{"compound": "sigma-9 (221)[1-10] symmetric tilt grain boundary in bcc Mo containing Bi", "system": "area per solute atom of 0.89 nm²", "method": "PBEsol", "remark": "only its sign in r2SCAN was checked against measurements", "Rice-Wang ΔW_sep per solute, most favorable free-surface site on either side of the fracture (< 0 embrittling) [eV]": -2.86}